Calculated properties

HSE06 with spin–orbit coupling run on BaIn2P2 in P2_1/m, #11, conduction electrons finished: Seebeck coefficient at 900 K (doping 1e+18 per cm³) = -517 μV/K, Seebeck coefficient at 900 K (doping 1e+19 per cm³) = -340 μV/K, Seebeck coefficient at 900 K (doping 1e+20 per cm³) = -158 μV/K